Computed values

Fe3SnAl2 (P4/mmm) | DFT-LDA | net magnetization 0.18 Bohr magnetons per atom
IrRu intermetallic (R-3m) | DFT (PBEsol) | electrical resistivity at 300 K 6.0 μΩ-cm
LiNbOsSi (F-43m) | HSE03 | calculated energy band gap 0.63 eV
potassium diiodoaurate (KAuI2) (C2/m) | r2SCAN meta-GGA | Γ-point frequency of the computational cell's topmost phonon branch 201.1 cm⁻¹
LiTiRhPb (F-43m), on the lattice of LiZrRhPb | DFT (PBEsol) (remark: doubtful) | one-third of the trace of the high-frequency dielectric tensor 24.67 | orientationally averaged refractive index in the long-wavelength limit 4.966
half-Heusler RhScTe | PBEsol+DMFT | calculated energy band gap 0.59 eV
BaGa2 intermetallic (I41/amd) | r2SCAN meta-GGA | formation enthalpy -0.48 eV per atom
TiMo2V intermetallic (F-43m) | AM05 | volume per atom 14.7 Å³ per atom